Calculated properties

PBEsol run on Pb1 Sn2 Te3(100) slab (Immm), film 4.5 angstroms in thickness finished: computed min. direct gap = 0.843 eV
PBEsol run on Al2 As1 In1 P2, thin (100)-oriented layer, film thickness ~8 Å, plane indexed on the ordered lattice finished: computed min. direct gap = 1.656 eV